Computed values

## orthorhombic BNiV (No. 62), (112) face, ISPIN = 1
r²SCAN results
workfunction: 4.8 eV